DFT results

Calculations on Zn(Ni) in NiSi2 (space group #225) (chemical-potential range limited by precipitation of the pure elements or by vacancies forming spontaneously, without other compounds as competing phases) with optB86b-vdW on r2SCAN geometries (remark: not checked against measurements) yield a solution energy (Ni-rich, Zn from bulk Zn) of 2.96 eV and a solution energy (Si-rich, Zn from bulk Zn) of 1.98 eV.
With DFT (PBEsol), we obtain for the band of the skeletal bend at N bonded to two C, Ir and Ti (mixed with the skeletal bend at Ti bonded to three Ir and three N; the lower in wavenumber of 2 such; 2 modes per cell) at the reacting site after the step Ti(NMe2)4 → Ti(NMe2)3* + NMe2* on bare Ir(111) (1.0 nm² cell) (remark: such values missed their lab check in r2SCAN+rVV10; the product may have lower forms) a harmonic wavenumber (intensity-weighted mean) of 463 cm-1.
Calculations on Cl adatom on a freestanding 2H-WTe2 monolayer with r2SCAN+rVV10 (remark: such values missed their lab check) yield a transition level above valence band (+1/0) of 0.10 eV, a transition level below conduction band (+1/0) of 1.08 eV, a transition level relative to the vacuum level (+1/0) of -4.78 eV, a transition level above valence band (0/-1) of 0.37 eV, a transition level below conduction band (0/-1) of 0.81 eV and a transition level relative to the vacuum level (0/-1) of -4.51 eV.
Calculations on near-interface N vacancy in Al2SiO5/GaN(0001) (6.2 Å into the GaN from interface 2, the N face, (000-1), of GaN against Al2SiO5, total charge +2, reaction: H in the N vacancy → the vacancy + H on a nearby anion) with r2SCAN meta-GGA (remark: one path at one site in one model; not checked against measurements) yield a forward barrier of 2.25 eV.
With DFT (PBEsol), we obtain for P solute at the Σ7(321)[-111] STGB of fcc Cu (one segregated atom for every 0.96 nm² of boundary) (remark: the same calculation in r2SCAN missed its lab check) a segregation energy from a substitutional site in bulk Cu (negative if bound) (most stable site) of -0.85 eV.
With rev-vdW-DF2//r2SCAN+rVV10, we obtain for the etch step CH3F(g) → CH3 (on 2 Ni) + F (on 2 Ni) (CH3F breaking its C-F bond) on (100)-oriented nickel with a clean surface (0.96 nm² supercell) (remark: not checked against measurements; a lower path may exist) an activation barrier (from the adsorbed state) of 1.03 eV, a transition-state energy (relative to the separated reactants) of 0.83 eV, a reverse barrier of 2.08 eV and an overall barrier (largest rise from any state to a later one) of 1.03 eV.
With HSE06 (relaxed in HSE06), we obtain for an extra H atom placed interstitially in amorphous In-Ga-Sn-Zn oxide with In:Ga:Sn:Zn = 2:1:1:2 (Fermi energy at E_C, chemical potential set by ½H2) (remark: a learned potential made the glass; not checked against measurements) a standard deviation over samples of the formation energy at the most stable site (charge +1) of 0.20 eV and a standard deviation over samples of the formation energy at the most stable site (charge -1, counting only the hydride at -1) of 0.31 eV.
With optB86b-vdW on r2SCAN geometries, we obtain for Ag migration by the vacancy mechanism in AuAl2 (space group Fm-3m) (on Al's site, paired with a vacancy of Al) (remark: the same calculation in r2SCAN missed its lab check) an activation energy of diffusion at a fixed vacancy concentration of 0.82 eV.
With r2SCAN+rVV10//rev-vdW-DF2, we obtain for the Si2H6* + Cl* → SiH3SiH2* + HCl* step on Si-terminated WSi2(112) (tetragonal phase) at 8.0 nm⁻² Cl precoverage (supercell area of 1.24 nm²) (remark: the same calculation in rev-vdW-DF2 missed its lab check on clean surfaces' barriers; the layer has a lower arrangement that the search missed; the barrier may be too high, as the path starts above the reactants' lowest state; the surface itself rearranges; the layer rearranges into a higher form than its reference, and a lower one may exist; may include a further rebuilding of the surface) an energy of the transition state less that on the clean surface, both relative to the gas of 1.80 eV.
Calculations on an In atom (bonded to 6 O at 2.05 to 2.60 Å) in amorphous In-Ga-Zn oxide (In:Ga:Zn = 1:3:6) (defect-free, quenched sample 5) with r2SCAN meta-GGA (remark: such values missed their lab check, which had only other elements; a learned potential made the glass) yield a quadrupole coupling C_Q of ¹¹⁵In of -333 MHz and a field-gradient asymmetry η of 0.27.
With r2SCAN+rVV10, we obtain for a free-standing (110) film of 4 cation layers cut from rutile (P42/mnm) SnO2 (2×1 cell, with 2 HF taken up on each face per 43 Å² cell) (remark: not checked against measurements; sensitive to the arrangement of H) a magnitude of the difference between its faces' vacuum levels of 0.00 eV and a change in ionisation energy from the bare film (from the bulk band edge, mean of both faces) of 0.21 eV.
Calculations on Cd on Ga's site next to Mn on Ga's site in wurtzite GaN (space group P63mc) (charge +1, spin 1, about Cs symmetry, nucleus: Ga with 4 N at 1.92 to 2.03 Å, 3.2 Å from the atom with the most spin, mean of 2 alike) with r2SCAN on HSE06 geometries yield a quadrupole coupling eQVzz/h of ⁶⁹Ga of 24.6 MHz and a net spin on the atom (in its Voronoi cell) of 0.009 electrons.